1. Ti2CrWC4 (R-3m): DFT-r2SCAN (remark: doubtful: it includes the strain energy of another functional's geometry) energy of mixing from TiCrC2 and TiWC2 in the R-3m structure 8.348 meV/atom